First-principles data

CrWTiC₃ [P3m1] (constrained to the TiWTaC₃ lattice) was studied in SevenNet-l3i5 (machine-learned potential), where its min. optical phonon freq. at Γ (imag. as negative) equals -45.55 cm-1.
Ba5CaGa2O2 [I4/mmm] was studied in GGA-PBEsol, where its transverse acoustic velocity v_T in polycrystalline form equals 1.994 km/s and its elastic Debye temperature θ_D equals 215.1 K.